DFT results

ordered MgS0.5Se0.5 (space group P-4m2) | LDA | average volume per atom: 23.5 Å3/atom
α-PbO (space group P4/nmm), (001) in-plane biaxial strain of -1.5%, no out-of-plane cell relaxation | PET-OMat-S+D3(BJ) (machine-learned potential) | strain energy: 3.805 meV per atom | average in-plane stress (tensile positive): -2.113 GPa
Nb3AsP2 (space group Cc) | HSE06 | calculated band gap: 0.00 eV
Sn3Si7C2 (space group P3m1), at 8 GPa | r2SCAN | near-Fermi-level density of states (DOS, window half-width ≈ 0.4 eV): 0.217 states/eV per atom